Al₂AsP(11-20) slab in R-3m, thickness t = 5.4 Å by GGA-PBEsol => work function 4.6 eV
C₂Sb₂Ti₃V(11-20) slab in P3m1, thickness t = 8.0 Å by TM => work function 4.1 eV
NiPt₃W, film, in (010) orientation,, around 14 Å in thickness, indices relative to the ordered structure's axes by LDA => work function 5.3 eV
TiCo3 in I4/mmm, (100) surface, 3.6 Å film by TASK (remark: doubtful) => work function 3.5 eV
Ag3Br2Cl2 in P-1, (110) surface, 9.2 Å film by r²SCAN+SOC => work function 6.4 eV
HfNi₂Ti, film, in (11-20) orientation,, around 8 Å in thickness, indices relative to the ordered structure's axes by r²SCAN => work function 3.9 eV
Al₂CrMn(1 1 0) slab in P4mm, thickness t = 8.2 Å by vdW-DF2 => work function 4.7 eV
Cu₂HfP₂(11-20) slab in P-3m1, thickness t = 9.4 Å by HSE => work function 4.3 eV
Nb₂W, film, in (001) orientation,, thickness ~10 Å, Ta replacing the outermost Nb atoms by LDA => work function 4.3 eV
Ca₂Si₂SrZn₂(11-20) slab in R-3m, thickness t = 6.3 Å by GGA-PBEsol => work function 3.5 eV
Pt₇Rh₃(1 0 0) slab in C2/m, thickness t = 6.9 Å by HSE => work function 4.8 eV
HfTi2VO8, (001) film, about 10 Å thick (on the ordered crystal's own axes), with S for the outermost O by HSE (remark: doubtful: the k-mesh, or the interpolation on it, may be too coarse) => work function 6.2 eV
Si₃VW₄(1 0 1) slab in I4/mcm, thickness t = 10.7 Å by r²SCAN => work function 4.5 eV
Co₂Ge₂Ni(11-20) slab in P-6m2, thickness t = 7.7 Å by r²SCAN+rVV10 (remark: not the ground state) => work function 4.9 eV
Al₃Ti₄, film, in (0001) orientation,, around 11 Å in thickness by HSE => work function 4.3 eV
Pt2CuZn in R-3m, (11-20) surface, 8.3 Å film by v2-sregTM => work function 4.8 eV
VIrGa in P-62m, (10-10) surface, 6.2 Å film by HSE => work function 4.5 eV
CoRu₂(11-20) slab in P-6m2, thickness t = 7.9 Å by r²SCAN => work function 4.3 eV
Al₃Ca₂(1 0 0) slab in Fdd2, thickness t = 10.1 Å by HSE => work function 3.1 eV
AuV₆(10-10) slab in R-3, thickness t = 12.9 Å by r²SCAN => work function 4.3 eV
Mg2Ag3In in P-3m1, (10-10) surface, 16.2 Å film by vdW-DF3-opt1 => work function 3.9 eV
NbTa₄W(1 0 1) slab in P4/mmm, thickness t = 9.3 Å by LDA => work function 4.1 eV
CaPtSn(10-10) slab in P-62m, thickness t = 12.7 Å by AM05 => work function 2.4 eV
GeNiV(0 1 0) slab in P2₁/m, thickness t = 4.0 Å by HSE => work function 4.7 eV
As₂W(0 1 0) slab in Cmc2₁, thickness t = 11.7 Å by r²SCAN => work function 4.9 eV
Hf3TiP4, (11-20) film, about 7 Å thick, with Sb for the outermost P by GGA-PBEsol => work function 4.3 eV
MgTe₅Y₄(1 0 0) slab in I4/m, thickness t = 9.6 Å by HSE => work function 3.1 eV
BiCuZn(1 1 0) slab in F-43m, thickness t = 6.6 Å by HISS (remark: doubtful) => work function 4.5 eV
Hf₃Se₈Ti, neutral V_Se defect (site 4 of 4) in a sheet, calculated in a cell of 36 atoms by HSE => work function 4.8 eV
FeCoPt in I4mm, (110) surface, 9.5 Å film by HSE => work function 4.6 eV
Ni₂PPd, film, in (010) orientation,, approximately 8 Å thick, indexed in the ordered unit cell, with Rh on the outermost Pd sites by r²SCAN => work function 4.6 eV
Al₂Ca₃Ge₄(1 1 0) slab in C2/m, thickness t = 7.7 Å by BLYP => work function 2.7 eV